Nb3Ta5Si6 (Amm2) was studied in mBEEF (remark: doubtful: it includes the strain energy of another functional's geometry), where its formation energy equals -0.3 eV/atom. Within hybrid DFT (HSE06), the (111) surface of Sc2Ir6B (Fm-3m) (18.4 Å film) is found to have a calculated band gap of 0.0 eV. A substitutional indium impurity at the strontium site (In_Sr) in cubic perovskite strontium metasilicate (1-in-8 replacement) was studied in TM, where its net spin moment of the cell equals 0.999 μB and its largest spin moment on one atom equals 0.524 μB. Within hybrid DFT (HSE06), a (11-20)-oriented Ga2In2STe3 surface (R3m) (6.2 Å thick layer) is found to have a calculated smallest direct gap of 0.906 eV.